amorphous InGaZnO4, O atom (neighbours Ga at 1.81 Å (which has 4 O), Zn at 1.93 Å (4 O), Zn at 2.00 Å (4 O)), defect-free, quenched sample 7, 1 eV broadening, energy scale calibrated to ZnO's measured peak
functional: LAK with a full core hole on r2SCAN geometries
remark: such values missed their lab check; a learned potential made the glass
onset of the O K-edge absorption (where the cross-section reaches 0.25 Mb): 532.11 eV
centroid of the O K-edge absorption (over 528 to 548 eV): 538.53 eV
peak energy of the O K-edge absorption (1st of 2 peaks): 534.2 eV
peak energy of the O K-edge absorption (2nd of 2 peaks): 545.3 eV